## Cs3AlO3 (space group C2/m)
HSE results
calculated E_g: 4.19 eV

## rhombohedral NbLuRa2O6 (space group #166)
r²SCAN results
net spin moment: 0.00 μB/atom

## monoclinic Y2(OH)2F4·3H2O (space group #12)
r2SCAN+rVV10 results
mean atomic volume: 9.1 Å³/atom

## hexagonal Mg2Tb (space group #191)
GGA-PBE results
density: 4.39 g cm⁻³
E_hull (compound itself excluded from the hull): 11 meV per atom
density of states at the Fermi energy: 0.72 per eV per atom

## tetragonal BiSrRb (space group #129)
r²SCAN results
clamped-ion permittivity ε_∞ computed with the r2SCAN functional: 6.03

## rhombohedral EuH2S2 (space group #166)
r2SCAN+rVV10 results
mean atomic volume: 18.3 Å³/atom

## hexagonal MgNa2Si (space group #194)
GGA-PBE results
enthalpy of formation: -0.04 eV/atom

## tetragonal RbCl3 (space group #123)
r2SCAN+rVV10 results
net spin moment: 0.00 μB/atom

## Nb3Co5Ga (space group P63/mcm)
r²SCAN results
density: 8.80 g cm⁻³
E_hull (compound itself excluded from the hull): 47 meV per atom
cohesive energy (E_coh): 5.25 eV/atom
density of states at the Fermi energy: 0.73 per eV per atom

## monoclinic ScCuBaSe3 (space group #11)
HSEsol results
calculated E_g: 1.18 eV

## orthorhombic Bi3MgCa2Cs3 (space group #67)
r2SCAN+rVV10 results
mean atomic volume: 42.1 Å³/atom

## A-site-ordered perovskite Fe4Cu3LaO12
r2SCAN+U results
density: 6.04 g cm⁻³
E_hull (compound itself excluded from the hull): -3 meV per atom